First-principles data

HSE06 on r2SCAN+rVV10 geometries predicts that Ca-Ti codoped zincblende AlN with 16.7% and 16.7% of the cations replaced, respectively (zero external stress, random alloy modelled by one Al$_{32}$Ca$_{8}$Ti$_{8}$N$_{48}$ SQS) (remark: not checked against measurements) has a valence band top measured from that of the wurtzite phase, using anion alignment of -0.16 eV and a CBM relative to wurtzite CBM (aligned at the anions) of -0.07 eV. r2SCAN+rVV10 + harmonic transition-state theory on rescaled r2SCAN geometries and vibrations predicts that diffusion of interstitial hydrogen in TaN (space group P$\bar{6}$m2) ((001) in-plane diffusion, the slowest direction, tunnelling not included) (remark: not checked against measurements) has a log10 diffusivity (m²/s, T = 100 °C) of -40.8, a log10 diffusivity (m²/s, T = 400 °C) of -25.1, a log10 diffusivity (m²/s, T = 800 °C) of -17.8, an apparent activation energy of the diffusion coefficient at 400 °C of 2.61 eV and a log₁₀ of the diffusivity prefactor in m²/s at 400 °C of -5.6. r2SCAN gives a Ga atom (bonded to 5 O; 3.79 Å from the defect) at interstitial H (charge -1; as H on metal; nearest metals Ga at 1.5 Å, Ga at 2.9 Å, Ga at 2.9 Å, Ga at 3.0 Å and Ga at 3.3 Å) in am-Ga$_{2}$O$_{3}$ (remark: not checked against measurements; a learned potential made the glass; usually not the lowest form at this charge; without the cell's charged background, about 0.2 eV higher per unit of positive charge; with the core hole its sign may differ) an initial-state chemical shift of the Ga 1s binding energy from its mean in the defect-free film of -0.06 eV and a Ga 1s BE shift (initial state only, same atom, defective minus pristine) of -0.23 eV. ωB97X-D3(BJ) gives the gas-phase ligand-exchange reaction HfCl$_{4}$ + SiH$_{3}$N(CH$_{3}$)$_{2}$ → Hf(N(CH$_{3}$)$_{2}$)Cl$_{3}$ + SiH$_{3}$Cl a new Hf–N bond length in the first product of 1.98 Å, a Mayer bond index for the Hf-N bond formed in the first product of 1.20, a Hirshfeld charge of Hf in the first product of 0.66 e, a length of the new silicon–chlorine bond in the second reaction product of 2.05 Å, a Mayer bond order (MBO) of the newly formed Si–Cl bond in the second product of 1.13 and a Si Hirshfeld charge (product 2) of 0.34 e.